Simulation summary

r2SCAN+rVV10 gives monoclinic potassium aluminum telluride (K3AlTe3) [P2_1/c] a volume of 36.9 Å³/atom.
r2SCAN gives orthorhombic strontium nickel germanide (Sr3Ni4Ge4) [Immm] a bulk modulus of 80 GPa.
r2SCAN+rVV10 predicts that tetragonal barium bismuth oxide (Ba10Bi4O3) [I4/mmm] has a formation energy of -1.74 eV/atom.
r2SCAN gives tetragonal lanthanum gold germanide (La2Au5Ge3) [P4mm] a formation energy of -0.63 eV/atom.
r2SCAN predicts that orthorhombic hafnium oxide(110) [Pbcn] has a surface energy of 1.56 J/m2.
r2SCAN+rVV10 gives BaIn2Te4 [Cccm] a density of 5.49 g/cm³, an energy above competing phases of -55 meV/atom and a cohesive energy of 3.44 eV/atom.
a hydrogen-like model (on r2SCAN's band mass) gives a Cu-on-Cd antisite in monoclinic Cu2CdGeTeS3 [Cm] (remark: a hydrogen-like estimate) a defect's acceptor level, above the valence-band top of 0.05 eV and a defect's deepest level, from the nearer band edge of 0.05 eV.
r2SCAN+rVV10 predicts that hexagonal Bi2Ge2Te5(0001) has an ionization energy of 5.20 eV.